DFT results

tetragonal FeRhCo2 (space group P4/mmm) by WC => magnetization M 1.62 μB/atom
orthorhombic Ni2Cu7 (space group Immm), in the Ag2Cu7 lattice by optPBE-vdW => magnetization M 0.07 μB/atom
rhombohedral manganese(III) chloride (space group R-3) by rev-vdW-DF2+SOC => magnetization M 1.00 μB/atom
5H-BaCrO3 (space group P-3m1), on the lattice of BaVO3 by OFR2 => magnetization M 0.40 μB/atom